- MnRu3 (Pmmm, #47): WC net magnetic moment μ 0.43 μB/atom
- PtNi3 (P2/m, #10): revTPSS net magnetic moment μ 0.53 μB/atom; vs experiment: Ni0.75Pt0.25 (alloy): saturation moment per atom 0.44 μB
- Cr4S3Se3 (R3, #146), +1.6% strain along the [0001] axis, no transverse cell relaxation: DFT-PBEsol net magnetic moment μ 0.00 μB/atom
- rutile-type FeF2, shear strain of +1.12% between the [110] and [001] directions: r2SCAN+rVV10 net magnetic moment μ 0.00 μB/atom; vs experiment: FeF2 (amorphous): saturation moment per atom 1.3 μB (film, approximate; saturated at high field, below 21 K, magnetization)